Simulation summary

Within PBEsol, the (11-20) face of HgCd3Te4 in P3m1 (6.9 Å slab) is found to have a γ_surf of 0.23 J/m².
Within r2SCAN, a neutral B vacancy in YbBO3 in R-3c (40-atom cell) is found to have an average outward breathing displacement of the defect's nearest neighbours of 0.053 angstrom and a maximum change in position of a host atom of 0.534 angstrom.
Within r2SCAN, ReW2TaSe8 in Pmm2 is found to have a total magnetic moment per atom of 0.03 μ_B/atom.
Within r2SCAN, a neutral K interstitial in KLaGeSe4 in P21 (28-atom cell, from the pure elements) is found to have an E_form of -0.25 eV.
Within r2SCAN, a rhodium dopant on an iridium site (Rh_Ir) in IrCs3O4 in I4/mmm (1-in-4 replacement) is found to have a lattice parameter a of 6.823 angstrom, a cell parameter along the c axis of 7.841 angstrom, an average distance from the impurity site to the 4 nearest atoms of 1.861 angstrom and a relative change in mean atomic volume of -0.284 %.
LaPtNi3Pd in Imma was studied in r2SCAN, where its ΔE_f equals -0.47 eV/atom.
A thin film exposing the (10-10) face of Cu2Pd3Mg (parent-cubic {211} orientation, thickness of about 7 Å, with replacement of the outermost copper by gold) was studied in r2SCAN, where its workfunction equals 4.90 eV.
V2LiNaSe3S in C2/m was studied in evGW@r2SCAN, where its computed E_g equals 0.72 eV.
RuHfLa2As2O2 in P-4m2 was studied in r2SCAN, where its average volume per atom equals 19.3 A^3/atom.
Within rev-vdW-DF2, the (110) surface of YSc4 in I4/mmm (7.0 Å film) is found to have a workfunction of 3.05 eV.
A strontium dopant on a lanthanum site (Sr_La) in RhLa4 in I4_1/amd (1-in-24 replacement) was studied in r2SCAN+SOC (remark: doubtful: it includes the strain energy of another functional's geometry), where its energy of substitution equals 0.43 eV.
Within HSE06, the (10-10) face of AlGa2Pd4Ca in R-3m (5.0 Å slab) is found to have a computed E_g of 0.00 eV.
I substituting for S (site 1 of 3) in Cu2ZnSiS4 in Pmn21 (12.5% I) was studied in r2SCAN, where its total spin moment per cell equals 1 μB and its maximum local spin moment equals 0.265 μB.
Within LDA, the (110) surface of AgSn4Sb5 in I4/mmm (12.0 Å film) is found to have a workfunction of 4.80 eV.
Neutral carbon at an interstitial site (C_i) in Ta3S2 in I4/mmm (25-atom host supercell) was studied in LDA, where its average DOS within approximately ±0.4 eV of the Fermi level equals 0.472 states/eV per atom.
A lutetium dopant on a scandium site (Lu_Sc) in Rh9HfSc2 in P4/mmm (1-in-8 replacement) was studied in r2SCAN, where its energy of substitution equals 0.28 eV.